Simulation summary

[HISS] O vacancy with added F near the amorphous HfO2/amorphous InGaZn4O7 interface, 5.4 Å into the a-HfO2 from interface 1 (remark: one site in one model; the defect moves or rebonds away from this site; a lower structure may be missing; not checked against measurements): binding energy E_b referenced to an isolated F atom, positive for a bound state, for the Fermi level at the valence band maximum of amorphous InGaZn4O7 = 1.01 eV, F binding energy with E_F at midgap of a-InGaZn4O7 (free-atom reference, positive = bound) = 2.71 eV, fluorine binding energy (positive when bound, relative to the free atom) for E_F at the bottom of the conduction band of amorphous InGaZn4O7 = 4.40 eV
[RPBE on r²SCAN geometries] amorphous Cu50Ta50 with one Ta atom replaced by Si, mean value over the sites sampled (remark: not checked against measurements; a learned potential made the glass; only 2 sites gave a value): site-substitution energy against elemental bulk Si and Ta = -0.54 eV
[PBEsol] hydroxylated α-Al2O3(0001) surface with 15.3 bridging OH groups per nm², band of the bend of OH bonded to two Al and Hf (the higher in wavenumber of 2 such; 2 modes per cell) at the reacting site after the step O-HfCl3* + H2O → O-HfCl2(OH)* + HCl (earlier: HfCl4 binds at O-H and loses Cl as HCl), cell covering 1.4 square nanometres (remark: not checked against measurements; the product may have lower forms; rough, from few k-points): total in-plane IR intensity per cell (both components added) = 200 km/mol
[ωB97M-V/C-PCM//B3LYP-D4] aqueous GeF3-SiH3 + HF reaction (Ge–Si cleavage, SiGe cluster model), associative pathway, 3 additional explicit waters, etchant concentration 1 mol/L (remark: this method missed its lab check): complexation free energy at 25 °C (reactant complex minus separated reactants) = 12.6 kJ/mol, activation free energy ΔG‡ from the isolated reactants to TS1 at 25 °C (H transfer with formation of the Ge-F bond) = 17.3 kJ/mol, Gibbs free energy of the intermediate (adduct) relative to the separated reactants at 25 °C = 16.2 kJ/mol, Gibbs energy of the second transition state relative to the separated reactants (Ge-O forms, Ge-Si breaks and H transfer, 25 °C) = 188.9 kJ/mol, product-complex free energy at 25 °C, referenced to the free reactants = -14.8 kJ/mol
[rev-vdW-DF2] CH2OH* dissociation to HCHO* + H* on the HfN(100) surface exposing both Hf and N (remark: this method missed its lab check; the program warned about an electronic state): activation barrier relative to the adsorbed reactant = 0.62 eV
[scalar-relativistic LDA] an isolated pair of neutral Ni and Y atoms, lowest electronic state found, relative to the separate atoms (remark: not checked against measurements): E_int at R = 0.6 Å = 973.2 eV, E_int at R = 0.7 Å = 533.2 eV, E_int at R = 0.8 Å = 295.3 eV, E_int at R = 0.9 Å = 169.7 eV, E_int at R = 1 Å = 100.1 eV, E_int at R = 1.1 Å = 59.18 eV
[r²SCAN-D4/SMD//B3LYP-D4] aqueous cleavage of the Si-Si bond of SiH3-SiH3 (a cluster model of silicon) by HO2⁻ (keeping its O-O bond), associative pathway, 3 additional explicit waters, etchant concentration 1 mol/L (remark: this method missed its lab check; no saddle was found, so a constrained structure stands in for it): relative Gibbs energy of TS2 (Si-Si cleavage, 25 °C, separated reactants = 0) = 59.9 kJ/mol
[scalar-relativistic r²SCAN] isolated neutral Al–Tl atom pair, lowest electronic state found, interaction energy divided by the bare nuclear Coulomb repulsion (remark: not checked against measurements; lacks spin-orbit coupling, which matters here): screening function at an interatomic distance of 1 Å = 0.00875, screening function at an interatomic distance of 1.1 Å = 0.00616, screening function at an interatomic distance of 1.2 Å = 0.00438, screening function at an interatomic distance of 1.3 Å = 0.00313, screening function at an interatomic distance of 1.4 Å = 0.00223, screening function at an interatomic distance of 1.5 Å = 0.00158